[hybrid DFT (HSE06)] Pt2Cu, thin film exposing the (0001) face, thickness: approx. 13 Å: electron work function = 5.72 eV
[DFT (r2SCAN)] orthorhombic NbCo5 (Cmmm), (1 0 0) face, 3.6 Å thick film: electron work function = 4.24 eV
[r²SCAN+SOC] hexagonal Ca2Pd3Sb (P6_3/mmc), (10-10) face, 14.5 Å thick film: electron work function = 2.94 eV
[HSE12s] Pt (platinum), (3 1 1) face, 3.5 Å thick film: electron work function = 5.35 eV; vs lab value: Pt (fcc, Fm-3m): work function 5.65 eV (polycrystal)
[DFT (PBEsol)] tetragonal Sc3Ir2Zn (P4/mmm), (1 0 1) face, 9.1 Å thick film: electron work function = 3.71 eV
[DFT (PBEsol)] MnAsSe4, two-dimensional crystal: electron work function = 5.32 eV
[hybrid DFT (HSE06)] tetragonal NbPd2Al3 (P4/mmm), (1 0 1) face, 11.3 Å thick film: electron work function = 4.52 eV
[AM05] orthorhombic CaZnSn (Pnma), (0 0 1) face, 7.9 Å thick film: electron work function = 1.91 eV
[r²SCAN+rVV10] monoclinic Sr2Ni2Sn2N (C2/m), (0 1 0) face, 8.3 Å thick film: electron work function = 3.79 eV
[BEEF-vdW] tetragonal FePtNi2 (I4/mmm), (1 0 0) face, 3.6 Å thick film: electron work function = 5.07 eV
[rMS-RPBEl] cubic CaYAuAg (F-43m), (1 1 0) face, 7.6 Å thick film: electron work function = 2.86 eV
[hybrid DFT (HSE06)] monoclinic Pd2Au3Sn2 (C2/m), (0 1 0) face, 8.7 Å thick film: electron work function = 4.57 eV
[hybrid DFT (HSE06)] tetragonal Zr4FeCu3 (P4/mmm), (1 1 0) face, 6.8 Å thick film (remark: doubtful): electron work function = 3.76 eV
[hybrid DFT (HSE06)] HfZrNbS6, Nb_Zr (q = 0) in a sheet, 36-atom host supercell: electron work function = 5.59 eV
[hybrid DFT (HSE06)] Hf4MoPd3 (P4/mmm), (110) surface, 6.9 Å film: electron work function = 4.03 eV
[DFT (PBEsol)] Hf2ZrS4Se2, V_S (q = 0) (site 3 of 4) in a sheet, 27-atom host supercell (remark: doubtful): electron work function = 5.02 eV
[DFT (PBEsol)] cubic MgZrNi2 (Fm-3m), (1 1 0) face, 6.6 Å thick film: electron work function = 3.99 eV
[DFT-LDA] cubic ScZrZn2 (Fm-3m), (1 1 0) face, 4.7 Å thick film: electron work function = 3.72 eV
[optPBE-vdW] hexagonal Ca2Mg6Y (P6/mmm), (10-10) face, 7.9 Å thick film: electron work function = 3.46 eV
[DFT-LDA] hexagonal Mg3PdAl3Ge2 (P-62m), (10-10) face, 11.7 Å thick film: electron work function = 4.05 eV
[r²SCAN+SOC] orthorhombic Ti2Ta2Zn (Fmmm), (1 0 0) face, 5.2 Å thick film: electron work function = 3.73 eV
[DFT (r2SCAN)] cubic LaYRuPd (F-43m), (1 1 0) face, 7.4 Å thick film: electron work function = 3.29 eV
[BEEF-vdW] HfZr4Zn (P4/mmm), (110) surface, 4.4 Å film: electron work function = 4.12 eV
[BLYP] CaRuCuSi2, (100) film, about 8 Å thick, with La for the outermost Ca: electron work function = 3.08 eV